Computed values

| formula | method | remark | reaction enthalpy at 298 K [kJ/mol] |
|---|---|---|---|
| gas-phase reaction TaH(OMe)4 → Ta(OMe)3 + MeOH | ωB97M(2)//PBE0-D3(BJ) | not checked against measurements | 244.6 |